Computed values

## Be2ZnSSe2 (space group Cmc21)
vdW-DF3-opt2 results
formation energy from the elements: -0.9 eV per atom